First-principles data

* Cu2Al3 [P-3m1], +2% strain along the [11-20] axis, no transverse cell relaxation: HSE lowest optical phonon at the zone centre (negative if imaginary) 108.9 cm⁻¹
* La3Zr2N4 [P-3m1]: LDA (VWN)+SOC density of states within about 0.2 eV of the Fermi level 0.438 states/eV per atom
* ordered Mg0.5Zn0.5Se [P-4m2], under biaxial strain of +0.75% in the (001) plane: HSE calculated band gap 2.86 eV
* wurtzite aluminum arsenide, -2.4% strain applied along the [0001] axis: HSE calculated smallest direct gap 2.271 eV; vs lab value: unstrained AlAs (zincblende, F-43m): smallest direct gap 3.0 eV
* AgScIrPt [F-43m]: GGA-PBEsol formation energy -0.39 eV per atom
* Ti5VC3N3 [P3m1]: PET-MAD-S 1.6 (machine-learned potential) shear modulus (Hill average) 175.4 GPa, Young's modulus (Hill average) 432.4 GPa, elastic constant C11 493.5 GPa, elastic constant C12 153.1 GPa, elastic constant C13 164.5 GPa, elastic constant C33 473.6 GPa
* ordered Sn0.5Ge2.5C [Cmm2], pressure: 8 GPa: LDA density of states within about 0.2 eV of the Fermi level 0.203 states/eV per atom
* Zr2SnS2Se4 [P3m1], +2.4% strain applied along the [11-20] axis: r²SCAN+D3(BJ) volume 25.1 Å³ per atom